Computed values

1. F-covered SiO₂(0001) (α-quartz, 9.7 F/nm²), etch step (*O)SiF3 + CF2(g) → SiF3-CF2-*O (CF2 inserting into the Si-O back bond; once the site has reacted with 1 HF), cell area 1.44 nm²: r2SCAN+rVV10 (remark: charges from the smooth valence density) total QTAIM charge of the gas-derived atoms at the transition state -0.14 e, net Bader charge on the atoms originating from the gas, with the products adsorbed -0.08 e